r2SCAN molecular dynamics run on hydroxylated monoclinic HfO2(-111) (2.3 terminal and 2.3 bridging OH per nm²) with OH replaced by F at 4.6 per nm², recoil ejection of Hf from the surface, 0 K, 1.31 nm² cell, one trajectory: Hf kicked outward along the normal with 22.85 eV, 5 Hf-O and 2 Hf-F bonds to the surface, 1.19 Å below the topmost atom finished: increase in potential energy at t = 134.2 fs = 13.13 eV, increase in potential energy at t = 172.46 fs = 15.09 eV, increase in potential energy at t = 203.73 fs = 15.26 eV, increase in potential energy at t = 240.24 fs = 16.55 eV